Computed values

Formula  Space group  Case  Method  Result
InAlBN3  P3m1  -  DFT-LDA  electron effective mass m* 0.30 m_e
AlN  P63/mmc  -0.75% uniaxial strain along [11-20]  PET-MAD-S 1.6 (machine-learned potential)  lowest q = 0 optical phonon frequency ν_opt (minus sign if imaginary) 199.1 1/cm